{"formula": "interstitial O in a-InGaZnO4 cooled at a rate of 3 K ps⁻¹", "case": "per-site values, averaged", "xc": "r²SCAN", "remark": "a learned potential made the glass; not checked against measurements, and a related check on crystals missed; the RPA puts such levels lower in energy", "(2−/0) defect level below the bottom of the conduction band [eV]": 0.78}
{"formula": "the gas-phase ion-pair formation e⁻ + SiH(NsBu2) → Si(NsBu2)⁺ + H⁻ + e⁻", "xc": "r²SCAN-D4//ωB97X-D3(BJ)", "remark": "not checked against measurements", "Eth (thermochemical, 0 K) [eV]": 8.29}
{"formula": "single Mo atom on freestanding GaS monolayer with one S vacancy in the top S layer", "case": "adsorption from the upper side, 63 sheet atoms per supercell", "xc": "r²SCAN+rVV10", "E_HOMO − E_vac (atom side) [eV]": -5.58, "lowest unoccupied level relative to vacuum on the atom side [eV]": -4.73}
{"formula": "gaseous VOF⁻", "case": "quartet, anion of: fluorooxovanadium", "xc": "ωB97X-D3(BJ)", "Hirshfeld partial charge on vanadium [e]": -0.05, "Hirshfeld partial charge on oxygen [e]": -0.56, "Hirshfeld partial charge on fluorine [e]": -0.40, "V Hirshfeld spin population": 3.06, "O Hirshfeld spin population": -0.08, "F Hirshfeld spin population": 0.02}